Computed values

Compound; Space group; System; Method; Remark; Result
α-Al2O3; R-3c; Si on Al's site next to interstitial H, net spin 0 μB at charge 0 and 1 μB at charge -1; r2SCAN meta-GGA; this method missed its lab check; "transition level above valence band (0/-1) 5.61 eV; transition level below conduction band (0/-1) 1.54 eV"
monoclinic HfO2; P21/c; Zr on Hf's site next to interstitial Cu, in its lowest form at each charge; HSE06 hybrid DFT; not checked against measurements; "transition level above valence band (+1/-1) 4.76 eV; pressure coefficient of the transition level's height above the valence band (+1/-1) 15 meV/GPa; pressure coefficient of the transition level's depth below the conduction band (+1/-1) -14 meV/GPa"
3C-silicon carbide; F-43m, no. 216; Co dopant on a Si site (Co_{Si}), M_tot = 4 μ_B at q = -1, M_tot = 3 μ_B at q = -2; DD-r2SCAN; the spin is unsure; "transition level above valence band (-1/-2) 2.12 eV; transition level below conduction band (-1/-2) 0.49 eV"
ordered Hf0.5Zr0.5O2; P21, no. 4; Re dopant on a Zr site (Re_{Zr}), ordered alloy; r2SCAN with HSE06 band edges; "spin-orbit coupling matters here, and is left out; less sure for a partly filled d or f shell; the host's gap may be too narrow"; "transition level above valence band (0/-1) 4.22 eV; transition level below conduction band (0/-1) 1.48 eV"